Calculated properties

Q: What does LDA+SOC give for the praseodymium rhodium silicide PrRhSi [P4/nmm] (remark: 4f moments left out)?
A: The N(E) within ~0.2 eV of EF is 0.891 states/eV per atom and the maximum local spin moment is 0.000 μ_B.

Q: What does MS2 give for intermetallic IrRhZnGa [F-43m]?
A: The N(E) within ~0.2 eV of EF is 0.242 states/eV per atom and the average vF is 9.273 10⁵ m/s.